Computed values

Formula & Space group & Case & Functional & Remark & Heat of formation [eV per atom] \\
\hline
Ni2CuIn & P4/mmm & - & MACE-MPA-0 (machine-learned potential) & - & -0.06 \\
CsNa2NbSe4 & I-42m & - & hybrid DFT (HSE06) & - & -1.16 \\
La12Pb3Al & P4/mmm & - & SG4 & doubtful: it includes the strain energy of another functional's geometry & -0.35 \\
GaSH & P1 & - & RPA@r2SCAN & doubtful: it includes the strain energy of another functional's geometry & -0.58 \\
CsHBr2 & I4/mcm & - & SG4 & - & -1.12 \\
Mo2RuTe4 & P-1 & - & BEEF-vdW & doubtful: it includes the strain energy of another functional's geometry & -0.27 \\
Zr3Sn3Ta2N2 & Fmmm & - & PET-OMAD-S (machine-learned potential) & - & -0.23 \\
Zr3IrCoNiAl3 & P-62c & - & DFT (PBEsol) & - & -0.74 \\
Sc4PSeS2 & Imma & ordered Imma structure with 46% unlike-atom pairs & DFT (r2SCAN) & - & -1.98 \\
CrPt2 & Cmcm & - & SevenNet-0 (machine-learned potential) & - & -0.24 \\
Ba2CdPBi & Cmc21 & - & hybrid DFT (HSE06) & doubtful: it includes the strain energy of another functional's geometry & -0.92 \\
Cd5Zn2Se7 & R3m & - & PET-MAD-S 1.6 (machine-learned potential) & - & -0.77 \\